AlIrCa4Si2 (100) [I4/mcm, tetragonal] was studied in r2SCAN, where its work function equals 3.15 eV.
The (010) surface of La2SbTe2 [Ibam] was studied in r2SCAN+rVV10, where its work function equals 3.77 eV.
Fe5Ti4Gd (132) [P4/m, tetragonal] was studied in r2SCAN, where its work function equals 3.38 eV.
The (11-20) surface of HfZn3 [P63/mmc] was studied in r2SCAN, where its work function equals 4.43 eV.
The (001) surface of V2P [Pnma] was studied in r2SCAN, where its work function equals 4.48 eV.
The (10-10) surface of La2Pd17 [R-3m] was studied in r2SCAN, where its work function equals 4.37 eV.
Within r2SCAN+rVV10, Mn2Cr3 (110) [I4/mmm, tetragonal] is found to have a work function of 4.79 eV.
Within r2SCAN, FeMnCeB6 (311) [Pbam, orthorhombic] is found to have a work function of 3.74 eV.